According to r²SCAN+rVV10, the (041) facet of SnPrGe (No. 63) has a workfunction of 4.19 eV.
At the r²SCAN+rVV10 level, the (0001) facet of Li2Cs2As (No. 166) shows a workfunction of 2.58 eV.
According to DFT (r2SCAN), the (210) facet of Sn2MgBa (No. 62) has a workfunction of 3.50 eV.
At the DFT (r2SCAN) level, the (10-12) facet of Mn2Ti (No. 194) shows a workfunction of 3.86 eV.
According to DFT (r2SCAN), the (311) facet of InLi (No. 227) has a workfunction of 3.81 eV.
At the r²SCAN+rVV10 level, the (001) facet of Ga2TlSc5 (No. 140) shows a workfunction of 4.31 eV.
According to DFT (r2SCAN), the (100) facet of SnLaO (No. 129) has a workfunction of 2.67 eV.
At the DFT (r2SCAN) level, the (11-1) facet of Nb5TaC4 (No. 12) shows a workfunction of 3.38 eV.
According to DFT (r2SCAN), the (112) facet of GaPtZr4 (No. 97) has a workfunction of 3.71 eV.
At the DFT (r2SCAN) level, the (11-23) facet of FeMo4Ta5 (No. 166) shows a workfunction of 4.25 eV.
According to DFT (r2SCAN), the (151) facet of Al2Mn3B2 (No. 65) has a workfunction of 4.47 eV.
At the DFT (r2SCAN) level, the (102) surface of SmNi2Sn2 (P4/nmm) (no spin) shows a workfunction of 4.13 eV.
According to DFT (PBEsol), the (02-21) facet of GaCu3Li2 (No. 166) has a workfunction of 3.97 eV.
According to r²SCAN+rVV10, the (001) facet of ZnSc6Te2 (No. 62) has a workfunction of 3.51 eV.
At the DFT (r2SCAN) level, the (211) facet of Sn5Cu3Sr2 (No. 72) shows a workfunction of 3.84 eV.
At the DFT (r2SCAN) level, the (1-11) facet of Pd15FeSe32 (No. 2) shows a workfunction of 5.07 eV.
At the DFT (r2SCAN) level, the (111) surface of ZrCuCd (Cmcm) shows a workfunction of 4.06 eV.
At the DFT (r2SCAN) level, the (011) facet of ZnPtHf (No. 63) shows a workfunction of 3.96 eV.
According to DFT (r2SCAN), the (121) surface of Zr2AlSi2 (Immm) has a workfunction of 3.82 eV.
At the DFT (PBEsol) level, the (105) facet of Ni4La3P4O2 (No. 139) (nonmagnetic calculation) shows a workfunction of 3.27 eV.
At the DFT (r2SCAN) level, the (10-10) facet of Ga3Nd (No. 194) shows a workfunction of 3.06 eV.
At the r²SCAN+rVV10 level, the (01-12) surface of Mg2Ni3P (R-3m) (no spin) shows a workfunction of 3.98 eV.
According to DFT (r2SCAN), the (201) facet of ZnPdCa (No. 62) has a workfunction of 3.18 eV.
According to DFT (r2SCAN), the (132) surface of CrRh6Ga5 (Cmmm) has a workfunction of 4.80 eV.
At the DFT (r2SCAN) level, the (114) surface of MgAg2Au (I4/mmm) shows a workfunction of 4.17 eV.
At the DFT (r2SCAN) level, the (101) facet of AlMgCa (No. 74) shows a workfunction of 3.04 eV.
At the DFT (r2SCAN) level, the (001) facet of Bi2Pd5 (No. 12) shows a workfunction of 4.46 eV.
According to DFT (r2SCAN), the (01-18) surface of Y4Rh9Si5 (R-3m) has a workfunction of 3.79 eV.
According to DFT (r2SCAN), the (301) facet of Pt8Ti (No. 139) has a workfunction of 5.41 eV.
At the DFT (r2SCAN) level, the (10-13) surface of Fe2Co3Ge (P-3m1) shows a workfunction of 4.65 eV.
According to DFT (r2SCAN), the (10-13) surface of Mn3Pt (P63/mmc) has a workfunction of 4.10 eV.
According to DFT (r2SCAN), the (105) surface of Sc4TaRu5 (P4/mmm) has a workfunction of 4.14 eV.